We ran DFT (r2SCAN) on TaP (tantalum monophosphide) (P-62m) and found that its formation energy is -0.41 eV/atom.
We ran PBE+D3(BJ) on BiAuSeTe (R3m) and found that its formation energy is -0.01 eV/atom.
We ran MACE-MPA-0 (machine-learned potential) on In2GaN3 (P3m1) and found that its formation energy is -0.10 eV/atom.
We ran PBE+U on Co3RuLi4O8 (R-3m) and found that its formation energy is -1.72 eV/atom.
We ran MS2 on NbGe2 (niobium digermanide) (I4/mmm) and found that its formation energy is -0.38 eV/atom. Measurements on NbGe2 (hexagonal, P6222) find a formation enthalpy of -87.1 kJ/mol (298 K, derived from disproportionation temperature and thermodynamic data).
When In2Pt10CSe (Pmmm) is calculated with DFT (PBE), the formation energy is 0.03 eV/atom.
When Ga4Sb3As (P3m1) is calculated with DFT (PBE), the formation energy is -0.17 eV/atom.
When Zr2N2O (Pm) is calculated with MACE-MPA-0 (machine-learned potential), the formation energy is -2.05 eV/atom.
When NbTaO5 (Cmmm) is calculated with DFT (PBEsol), the formation energy is -2.70 eV/atom.
When Ga7AlP3As5 (Cm) is calculated with PBE+D3(BJ) (remark: doubtful: it includes the strain energy of another functional's geometry), the formation energy is -0.34 eV/atom.
When LaTl2 (P63/mmc) is calculated with RPBE, the formation energy is -0.25 eV/atom.
We ran MACE-MPA-0 (machine-learned potential) on Nb4Ta3N7 (C2/m) and found that its formation energy is -0.96 eV/atom.